DFT results

compound, space group, system, theory, remark, result
Ti-Ta-Ni-Al compound Ti2TaNi2Al5, P4/mbm, "(101) slab, film thickness 7.1 Å", r²SCAN, -, density of states within about 0.2 eV of the Fermi level 0.743 states/eV per atom
Y-Rh-In-Al compound Y3RhIn2Al3, P-62m, "(10-10) slab, film thickness 18.5 Å", DFT-LDA, doubtful, density of states within about 0.2 eV of the Fermi level 0.668 states/eV per atom
Cs2TcBr4I2, I4/mmm, "(101) slab, film thickness 12.4 Å", rev-vdW-DF2, -, density of states within about 0.2 eV of the Fermi level 1.515 states/eV per atom
Co-Pt-Ni compound Co4PtNi, P6/mmm, "(11-20) slab, film thickness 4.0 Å", r²SCAN, -, density of states within about 0.2 eV of the Fermi level 0.784 states/eV per atom; spin polarisation near the Fermi level -62.49 %; largest spin moment on one atom 2.150 μB
NbW2S3Te3, Cm, "2D sheet, 2-layer-thick film", HSE, -, density of states within about 0.2 eV of the Fermi level 0.292 states/eV per atom
LaCo2Zn5, -, "(010) film, about 7 Å thick (on the ordered crystal's own axes), with Ag for the outermost Zn", WC, doubtful, density of states within about 0.2 eV of the Fermi level 0.691 states/eV per atom
Pt-Au compound PtAu2, P-3m1, -, HSE, -, density of states within about 0.2 eV of the Fermi level 0.301 states/eV per atom; mean Fermi velocity 11.44 10⁵ m/s
Y5S6 (yttrium sulfide), C2/m, "(010) slab, film thickness 11.5 Å", HSE, -, density of states within about 0.2 eV of the Fermi level 0.325 states/eV per atom
Hf-Ru-Rh compound Hf5RuRh4, P4/mmm, -, GGA-PBEsol, -, density of states within about 0.2 eV of the Fermi level 0.740 states/eV per atom; elastic constant C11 208.4 GPa; elastic constant C12 215.3 GPa; elastic constant C13 170.9 GPa; elastic constant C33 250.3 GPa; elastic constant C44 62.19 GPa
InGa2Te4 (indium gallium telluride), I-42m, -, r2SCAN-L, -, density of states within about 0.2 eV of the Fermi level 0.359 states/eV per atom
PdNi2InSb, P3m1, "(11-20) surface, 8.4 Å film", v2-sregTM, -, density of states within about 0.2 eV of the Fermi level 0.608 states/eV per atom
ordered Zr0.2Ti0.8, I4/m, -, MS-B86bl, -, density of states within about 0.2 eV of the Fermi level 1.410 states/eV per atom
Zr2MoB6 (zirconium molybdenum boride), P6/mmm, "(10-10) slab, film thickness 13.9 Å", GGA-PBEsol, -, density of states within about 0.2 eV of the Fermi level 0.365 states/eV per atom
Pt-Ni compound PtNi3, R-3m, -, HSE, -, density of states within about 0.2 eV of the Fermi level 0.294 states/eV per atom; spin polarisation near the Fermi level -18.33 %; largest spin moment on one atom 1.092 μB
GdCo2B2 (gadolinium cobalt boride), -, "slab cut parallel to the (101) plane, ≈10 Å thick, Co → Pt substitution at the outermost Co sites", BEEF-vdW, -, density of states within about 0.2 eV of the Fermi level 0.672 states/eV per atom; spin polarisation near the Fermi level 0.19 %; largest spin moment on one atom 6.794 μB
CoSe2 (cobalt diselenide), -, "slab cut parallel to the (001) plane, roughly 10 angstroms thick", GGA-PBEsol, -, density of states within about 0.2 eV of the Fermi level 0.767 states/eV per atom
Ta-Fe-Pt compound TaFePt2, I4/mmm, "(100) slab, film thickness 5.7 Å", GGA-PBEsol, -, density of states within about 0.2 eV of the Fermi level 1.021 states/eV per atom; spin polarisation near the Fermi level -17.04 %; largest spin moment on one atom 2.996 μB
YPd7Si2 (yttrium palladium silicide), I4/mmm, "(100) slab, film thickness 8.0 Å", HSE, -, density of states within about 0.2 eV of the Fermi level 0.347 states/eV per atom
CaPd2GeSi, I4mm, "(100) surface, 8.4 Å film", GGA-PBEsol, -, density of states within about 0.2 eV of the Fermi level 0.567 states/eV per atom
Sn5BiSe6 (tin bismuth selenide), C2/m, "(010) slab, film thickness 18.6 Å", HSE, -, density of states within about 0.2 eV of the Fermi level 0.247 states/eV per atom
IrRh3Cu3, P63/m, "(0001) surface, 4.3 Å film", r2SCAN+SOC, -, density of states within about 0.2 eV of the Fermi level 1.193 states/eV per atom
MnTiVS4 (manganese titanium vanadium sulfide), Cm, "(010) slab, film thickness 8.1 Å", GGA-PBEsol, doubtful, density of states within about 0.2 eV of the Fermi level 0.741 states/eV per atom; spin polarisation near the Fermi level 1.34 %; largest spin moment on one atom 3.227 μB
LiRuO3 (lithium ruthenium oxide), Pnma, "(001) slab, film thickness 10.0 Å", GGA-PBEsol, -, density of states within about 0.2 eV of the Fermi level 0.476 states/eV per atom
Ni-Cu-Zn compound Ni4Cu3Zn, I4/mmm, "(100) slab, film thickness 9.9 Å", GGA-PBEsol, doubtful, density of states within about 0.2 eV of the Fermi level 1.418 states/eV per atom
NiSbTe, P213, "(110) surface, 8.9 Å film", HSE, -, density of states within about 0.2 eV of the Fermi level 0.314 states/eV per atom
Mg-Sc-Al compound MgSc4Al5, P4/mmm, "(110) slab, film thickness 4.5 Å", DFT-LDA, -, density of states within about 0.2 eV of the Fermi level 1.049 states/eV per atom
Mg-Y-Pd-Au compound MgYPdAu, -, "slab cut parallel to the (110) plane, ≈12 Å thick, Au → Ag substitution at the outermost Au sites", vdW-DF3-opt2, -, density of states within about 0.2 eV of the Fermi level 0.610 states/eV per atom
Sc-Mo compound Sc3Mo4, I4/mmm, "(100) slab, film thickness 6.3 Å", AM05, -, density of states within about 0.2 eV of the Fermi level 1.656 states/eV per atom
Sc2Rh6B (scandium rhodium boride), Fm-3m, -, MS1, -, density of states within about 0.2 eV of the Fermi level 0.534 states/eV per atom
Au2Sb (gold antimonide), P63/mmc, "(11-20) slab, film thickness 4.2 Å", rev-vdW-DF2, doubtful, density of states within about 0.2 eV of the Fermi level 0.605 states/eV per atom
Lu-Sn compound LuSn2, -, "slab cut parallel to the (001) plane, ≈8 Å thick, Lu → Dy substitution at the outermost Lu sites", GGA-PBEsol, -, density of states within about 0.2 eV of the Fermi level 1.610 states/eV per atom; spin polarisation near the Fermi level -69.37 %; largest spin moment on one atom 4.573 μB
Pt-Pd-Bi compound Pt4Pd4Bi, I4/mmm, -, r²SCAN, -, density of states within about 0.2 eV of the Fermi level 0.943 states/eV per atom